DFT (r2SCAN) gives tetragonal sodium strontium nickel nitride (NaSrNi2N2) (space group P-4m2) an atomic volume of 15.3 A^3/atom.